Simulation summary

- monoclinic zirconium(IV) oxide, V_O-Cl_O pair, charge -2, spin 1/2, on the O site with 4 Zr at a mean 2.21 Å and the O site with 3 Zr at a mean 2.09 Å, about C1 symmetry, nucleus: Zr with 7 O at 2.05 to 2.40 Å, 5.65 Å from the atom with the most spin: HSE (remark: hardly checked against measurements for such a metal; much of the isotropic part may be the PAW potential's error; the isotropic part is numerically unsure by about 3 MHz; the orbital term is left out, and may be large; the isotropic part lacks core polarization) ⁹¹Zr isotropic hyperfine coupling constant -13.2 MHz
- ordered Hf0.5Zr0.5O2 (space group Pc), V_O-Al_Hf pair, polar orthorhombic phase, Hf and Zr in alternate (001) planes, charge +2, spin 1/2, on the O site with 2 Hf and 2 Zr at a mean 2.19 Å, about C1 symmetry, nucleus: Zr with 7 O at 2.01 to 2.36 Å, 2.36 Å from the atom with the most spin: r2SCAN on HSE06 geometries (remark: the isotropic part is numerically unsure by about 3 MHz; the isotropic part lacks core polarization; in a test radical the isotropic part was over 25% off the all-electron value) ⁹¹Zr isotropic hyperfine coupling constant 2.16 MHz